AlIn$_3$As$_4$ (P-43m), palladium-for-indium substitution, chemically ordered alloy by DD-RSH-CAM (remark: spin-orbit coupling matters here, and is left out; less sure for a partly filled d or f shell) => E(0/1−) - E$_{VBM}$ 0.54 eV, E$_{CBM}$ - E(0/1−) 0.61 eV
rhombohedral TiBaO$_3$ (R3m), iron-for-titanium substitution by r2SCAN with HSE06 band edges (remark: not converged with the cell's size; less sure for a partly filled d or f shell; a charge may not be stable; the host's gap is unsure; this method missed its lab check) => E(3+/2+) - E$_{VBM}$ 0.58 eV, E$_{CBM}$ - E(3+/2+) 3.38 eV
a single S adatom on Mg(0001) by DFT-PBEsol (remark: the same calculation in r2SCAN+rVV10 missed its lab check on barriers) => adatom migration barrier for hopping in the most favourable direction 0.249 eV
β-Si3N4(0001) with 6.0 NH2 and 6.0 NH per nm², band of the bend of NH bonded to Ru and Si (the lower in wavenumber of 2 such; one mode per cell) at the reacting site after the step N-H* + RuCp2 → N-Ru(C5H5)* + CpH, 1.5 nm² cell by DFT-PBEsol (remark: not checked against measurements; the product may have lower forms; less sure, as it couples to atoms that were held; rough, from few k-points) => in-plane infrared intensity I$_x$ + I$_y$ per cell 60 km/mol
amorphous phase of In-Ga-Zn-O with 1:4:1 cation stoichiometry, Ga atom (neighbours O at 1.83, 1.85 and 1.86 Å; H at 1.57 Å; nearest metal Zn at 3.01 Å; 1.57 Å from the defect) at an O vacancy with one H 3.1 Å away (charge -1; as H on metal; the missing O was bonded to 3 Ga; the metals nearest to the vacant site are Ga at 1.6 Å, Ga at 2.3 Å, Ga at 2.6 Å, Ga at 3.0 Å and Zn at 3.2 Å) by HSE06 on r2SCAN geometries (remark: such values missed their lab check; a learned potential made the glass; it may ionize in a larger cell; metals trap two of the electrons, and in HSE06 such forms are almost never as stable as charge +1; includes a lasting rearrangement of the glass) => C_Q (e²qQ/h) of ⁷¹Ga 14.3 MHz, asymmetry parameter of the nuclear quadrupole interaction 0.25
zinc-blende GaAs (F-43m), gallium-on-arsenic antisite defect, total spin moment of 3 μB in the +1 charge state and 2 μB in the 0 charge state by HISS (remark: the spin is unsure) => mass-weighted lattice relaxation ΔQ between the +1 and 0 charge states 2.57 amu^½ Å, maximum atomic displacement between charge states +1 and 0 0.12 Å
rhombohedral Bi$_2$Se$_3$ (R-3m), interstitial titanium by r2SCAN+rVV10 with HSE06 band edges (remark: a lower state may be missing; a charge may not be stable; unreliable, as a larger cell changes the relaxation energy greatly; this method missed its lab check on levels) => structural relaxation energy after a defect of charge +4 captures an electron 0.11 eV, avg. phonon energy (e⁻ capture at q = +4) 19 meV
SiH$_2$I(ads) on Si-terminated t-MoSi$_2$(112) (Br precoverage = 6.5 nm⁻²), surface cell area 1.24 nm² by rev-vdW-DF2 (remark: the surface itself rearranges; the layer has a lower arrangement that the search missed) => net QTAIM charge on the adsorbate 0.10 e, ΔΦ$_{ads}$ -0.21 eV, top harmonic vibrational frequency of the adsorbed species 2222 cm-1
(Ca, Sn)-codoped w-GaN with Ca on 25% and Sn on 25% of cation sites, 0 GPa, Ga$_{24}$Ca$_{12}$Sn$_{12}$N$_{48}$ quasirandom supercell, single configuration by HSE06 on r2SCAN+rVV10 geometries (remark: this method missed its lab check) => theoretical band gap (counting any defect levels) 1.10 eV
(Li, Sc)-codoped w-ZnO with Li on 8.33% and Sc on 8.33% of cation sites, 0 GPa, one Zn$_{40}$Li$_4$Sc$_4$O$_{48}$ quasirandom supercell, lowest of the unconstrained ferroelectric switching paths found, 48 formula units by DFT (LDA) (remark: not checked against measurements) => ferroelectric switching barrier 55.9 meV per formula unit
zinc-blende InSb (F-43m), Be on In's site, with the pure elements as reservoirs by DFT-HSE06 (remark: an unsure finite-size correction; not checked against measurements) => ΔH$_f$ (E$_F$ = E$_{VBM}$ + E$_g$/2) 0.87 eV, preferred defect charge q with the electron chemical potential at mid-gap -1 e, ΔE$_f$(q = -1) with the Fermi energy at the VBM 1.05 eV
amorphous gallium-zinc oxide (1:2 Ga:Zn), Zn atom (bonded to 4 O; 2.89 Å from the defect) at interstitial H (charge -1; as H on metal; nearest metals Zn at 1.6 Å, Zn at 2.0 Å, Zn at 2.7 Å, Zn at 2.9 Å and Zn at 3.0 Å) by HSE06 on r2SCAN geometries (remark: such values missed their lab check; a learned potential made the glass; usually not the lowest form at this charge; includes a lasting rearrangement of the glass) => ⁶⁷Zn C_Q 23.7 MHz
amorphous phase of In-Ga-Zn-O with 3:1:1 cation stoichiometry, O atom (neighbours Zn at 1.96 Å (which has 4 O), Zn at 2.05 Å (4 O), In at 2.15 Å (6 O), In at 2.21 Å (6 O)), quenched structure 5, no defects, broadening of 1 eV, energy axis shifted so the ZnO peak matches experiment by LAK with a full core hole on r2SCAN geometries (remark: such values missed their lab check; a learned potential made the glass) => rising-edge energy at 0.25 Mb in the O K-edge absorption spectrum 531.96 eV, center of gravity of the O K-edge absorption from 528 to 548 eV 538.28 eV, O K-edge XANES peak energy (peak 1 of 2) 534.0 eV, energy of the 2nd of 2 maxima in the oxygen K-edge X-ray absorption spectrum 537.6 eV
α-Al$_2$O$_3$ (R-3c), magnesium-for-aluminum substitution complexed with interstitial copper, net charge 0 e by DFT-r2SCAN => net Bader charge of one oxygen atom located 4.6 Å from the centre of the defect -1.68 e
ZrHfO$_4$ (Pc), tungsten-for-hafnium substitution complexed with an yttrium-for-hafnium substitution, polar orthorhombic phase, Hf and Zr in alternate (001) planes, charge -1, spin 1, about C1 symmetry, nucleus: Zr with 7 O at 2.05 to 2.24 Å, 3.43 Å from the atom with the most spin by DFT-HSE06 => site spin magnetisation (Voronoi-cell integration) 0.006 electrons, atomic s spin population ρ$_s$ (PAW sphere) 0.003 electrons, d-orbital spin population in the atom's PAW sphere 0.004 electrons
GaP (F-43m), PKA on the P sublattice, E$_{PKA}$ = 20.6 eV, one run, T = 0 K, 144 atoms, CN = 4 (Ga), initial velocity along [-0.2 -1 -0.57], 29° off the PKA→bonded neighbor vector, impact parameter b = 1.1 Å to Ga 2.1 Å ahead by RPBE on r2SCAN geometries (remark: not checked against measurements) => E$_{stored}$ (relaxed defect configuration) 3.89 eV
α-cristobalite SiO2(101) with 4.9 Si-H per nm², O atom (in HO2; bonded to O, and to Si of the surface) of reacted O2 (turned into HO2 (with H from the slab, on Si)), coverage 0.61 per nm² by PBEsol ΔSCF on r2SCAN+rVV10 geometries (remark: its lab check passed, but had no case like this; other products may be lower; less sure, as electrons probably drifted into a level that the hole pulls down) => O 1s binding energy (referenced to the vacuum level of the adsorbate-free surface, calibrated to one measured line) 539.01 eV, O 1s chemical shift referenced to the substrate's own O 1s line 1.31 eV
amorphous indium-zinc oxide (1:5 In:Zn), Zn atom (bonded to 4 O; 3.79 Å from the defect) at interstitial H (charge -1; as H on metal; nearest metals Zn at 1.7 Å, Zn at 1.7 Å, Zn at 1.7 Å, Zn at 3.3 Å and Zn at 3.4 Å) by HSE06 on r2SCAN geometries (remark: such values missed their lab check; a learned potential made the glass; usually not the lowest form at this charge) => ⁶⁷Zn C_Q 22.3 MHz
monoclinic HfO$_2$, magnesium-for-hafnium substitution complexed with a tungsten-for-hafnium substitution, charge -1, spin 1/2, about C1 symmetry, nucleus: O with 1 W at 1.86 Å, 1 Hf at 2.09 Å and 1 Mg at 2.30 Å, 1.86 Å from the atom with the most spin by DFT-HSE06 => ¹⁷O principal hyperfine coupling constant (smallest in magnitude) 5.07 MHz, oxygen-17 hyperfine interaction tensor eigenvalue with the middle absolute value 9.71 MHz, ¹⁷O HFC principal value A$_{ii}$ (greatest in magnitude) -11.3 MHz, core correction A$_{1c}$ to the ¹⁷O Fermi-contact hyperfine coupling 1.86 MHz
zircon-type ZrSiO$_4$, nitrogen-for-oxygen substitution complexed with an oxygen monovacancy, charge +2, spin 1/2, about Cs symmetry, nucleus: O with 1 Si at 1.63 Å and 2 Zr at 2.15 to 2.21 Å, 2.97 Å from the atom with the most spin, mean of 2 alike by r2SCAN on HSE06 geometries (remark: the sign means little, as η is near 1) => e²qQ/h for ¹⁷O -2.43 MHz
the aqueous cleavage of the Zr-O bond of Zr(OH)F2-OZr(OH)3 (a cluster model of ZrO2) by H2O2 (keeping its O-O bond), 3 further explicit waters, etchant at 1 mol/L, a path on which the metal first binds the new group by ωB97M-V/SMD//B3LYP-D4 (remark: this method missed its lab check; the change with temperature is unreliable; the metal has fewer neighbors than in many solids, so may react far more easily than its film; the metal may hold too few waters; ωB97M-V's barriers on metals are below measured ones; forms with a further bridge, which can be much lower, were left out) => largest free energy barrier at 80 °C measured from the reactants or any preceding minimum 67.4 kJ mol⁻¹, log10 of the per-bond transition state theory rate in s⁻¹ at 80 °C in 1 M etchant 2.9
reaction NH* + O* → OH* + N* on Si/Ti-terminated C54-TiSi2(131) (axes a < b < c) by rev-vdW-DF2 (remark: not checked against measurements) => surface reaction energy ΔE, each adsorbate in its own cell 0.87 eV
clean Ge(001)-2×1, neutral S atom on Ge's site, 1.28 nm² cell by HSE06-D3(BJ)//r2SCAN+rVV10 (remark: r2SCAN+rVV10 missed its lab check; its electronic state is in doubt; may include the trapping of the dopant's carrier) => segregation energy from the ninth to the top atomic layer, negative if favourable -3.21 eV, layer-9-to-layer-2 segregation energy, negative values favour segregation -1.67 eV, ΔE$_{seg}$ (L9 → L3, trough site between dimer rows), <0 favourable -0.55 eV, ΔE(9→3) under a dimer row, negative when favorable -1.33 eV, E$_{seg}$(9→4), inter-row site, negative = favourable -0.32 eV, E$_{seg}$, 9th → 6th layer (negative if favorable) -0.22 eV
ScAl (Pm-3m), free-standing 1.36 nm diameter [110] nanowire, 36 atoms per repeat, as Al18Sc18 by RPBE on rescaled r2SCAN geometries (remark: not checked against measurements) => E − E$_{bulk}$ per atom at 0 K 0.497 eV per atom, excess energy normalized by the nominal surface area at 0 K 1.38 J m⁻²